Computed values

1. a-InGaZnO4 obtained at a quenching rate of 3 K ps⁻¹, O atom (bonded to 1 In, 1 Ga and 1 Zn at 1.86 to 2.05 Å), melt-quench model no. 5, without defects: r²SCAN with semicore states (remark: such values missed their lab check; a learned potential made the glass) quadrupole coupling C_Q of ¹⁷O 4.62 MHz